Calculated properties

## Re(0001)/1L-MoSe$_{2}$ junction
r²SCAN+rVV10 with HSE06 band edges results
remark: this method failed a lab check: a barrier's change between two contacts, against spectra
electron Schottky barrier: 0.675 eV
hole Schottky barrier: 1.13 eV

## NaScO$_{2}$(10$\bar{1}$4) with a Ta(110) overlayer
r²SCAN+rVV10 with HSE06 band edges results
remark: this method failed a lab check: a barrier's change between two metals on one substrate
electron Schottky barrier: 1.79 eV
hole Schottky barrier: 3.99 eV

## TaVO$_{5}$(100) with a monoclinic MoO$_{2}$(100) overlayer, fit 2
r²SCAN+rVV10 with HSE06 band edges results
remark: this method failed a lab check: a barrier's change between two metals on one substrate
electron Schottky barrier: 0.0191 eV
hole Schottky barrier: 3.48 eV

## Fm-3m Rh(100) on I41/a CaMoO4(001)
r²SCAN+rVV10 with HSE06 band edges results
remark: this method failed a lab check: a barrier's change between two metals on one substrate
electron Schottky barrier: 0.912 eV
hole Schottky barrier: 3.91 eV

## tetragonal HfO$_{2}$(001) with a Ta(100) overlayer
r²SCAN+rVV10 with HSE06 band edges results
remark: this method failed a lab check: a barrier's change between two metals on one substrate
electron Schottky barrier: 1.78 eV
hole Schottky barrier: 4.53 eV

## Ge(110) covered by Mo
r²SCAN with HSE06 band edges results
electron Schottky barrier: 0.493 eV
hole Schottky barrier: 0.160 eV

## Cu$_{2}$CdSiTe$_{4}$(103) with a Ta$_{2}$C(01$\bar{1}$1) overlayer
r²SCAN+rVV10 with HSE06 band edges results
remark: this method failed a lab check: a barrier's change between two metals on one substrate
electron Schottky barrier: 0.436 eV
hole Schottky barrier: 0.704 eV

## TiN(001) on Sc2O3(110) (bixbyite structure)
r²SCAN+rVV10 with HSE06 band edges results
electron Schottky barrier: 1.39 eV

## rhombohedral LaAlO$_{3}$(10$\bar{1}$1) with a CoSn$_{2}$(110) overlayer
r²SCAN+rVV10 with HSE06 band edges results
remark: this method failed a lab check: a barrier's change between two metals on one substrate
electron Schottky barrier: 1.39 eV
hole Schottky barrier: 3.85 eV

## Au(111) bonded to Al$_{2}$O$_{3}$(01$\bar{1}$2) (corundum type)
r²SCAN+rVV10 with HSE06 band edges results
electron Schottky barrier: 4.73 eV
measured: Au on Al2O3 (amorphous): Schottky barrier for electrons = 4.1 eV (ALD film on (100) Si, not crystallized, internal photoemission)

## As$_{2}$SO$_{6}$(001) with an Ag(110) overlayer
r²SCAN+rVV10 with HSE06 band edges results
remark: this method failed a lab check: a barrier's change between two metals on one substrate
electron Schottky barrier: 1.74 eV
hole Schottky barrier: 3.98 eV

## SrAgP(10$\bar{1}$0) with a RuAl(110) overlayer
r²SCAN+rVV10 with HSE06 band edges results
remark: this method failed a lab check: a barrier's change between two metals on one substrate
electron Schottky barrier: 0.837 eV
hole Schottky barrier: 0.106 eV

## K$_{2}$PtS$_{2}$(001) with an Au(111) overlayer
r²SCAN+rVV10 with HSE06 band edges results
remark: this method failed a lab check: a barrier's change between two metals on one substrate
electron Schottky barrier: 1.88 eV
hole Schottky barrier: 0.525 eV

## Pd(111) bonded to cubic perovskite-type KMgF$_{3}$(110)
r²SCAN+rVV10 with HSE06 band edges results
electron Schottky barrier: 4.12 eV

## GaGeTe(0001) with a CuTe(001) overlayer
r²SCAN+rVV10 with HSE06 band edges results
remark: this method failed a lab check: a barrier's change between two metals on one substrate
electron Schottky barrier: 0.909 eV
hole Schottky barrier: -0.105 eV

## LuNbO$_{4}$(110) with a cubic TaN(100) overlayer
r²SCAN+rVV10 with HSE06 band edges results
remark: this method failed a lab check: a barrier's change between two metals on one substrate
electron Schottky barrier: 0.793 eV
hole Schottky barrier: 4.41 eV